First-principles data

[r²SCAN] AgIr₇ in P4/mmm, no. 123, -1% equibiaxial strain in (110): density of states within about 0.2 eV of the Fermi level = 0.836 states/eV per atom, energy relative to the unstrained cell = 4.768 meV/atom, mean in-plane stress, positive in tension = -5.410 GPa
[BEEF-vdW] GeLa₃Zn₂ in Cmmm, no. 65: density of states within about 0.2 eV of the Fermi level = 0.938 states/eV per atom
[WC] L12 Ni₃Sn in Pm3̄m, no. 221: density of states within about 0.2 eV of the Fermi level = 0.693 states/eV per atom, mean Fermi velocity = 1.464 10⁵ m/s
[LDA] Bi₂In₂Te₅ in P3̄m1, no. 164: density of states within about 0.2 eV of the Fermi level = 0.367 states/eV per atom
[PBEsol] AlB2-type VB2 in P6/mmm: density of states within about 0.2 eV of the Fermi level = 0.396 states/eV per atom, mean Fermi velocity = 5.007 10⁵ m/s
[HSE06] AlNb₂W₃ in R3̄m, no. 166: density of states within about 0.2 eV of the Fermi level = 0.440 states/eV per atom
[r2SCAN+SOC] AgCu₂Ru in Pmm2, no. 25: density of states within about 0.2 eV of the Fermi level = 0.506 states/eV per atom, mean Fermi velocity = 4.485 10⁵ m/s
[vdW-DF2] LaZn4Pd in F-43m: density of states within about 0.2 eV of the Fermi level = 0.567 states/eV per atom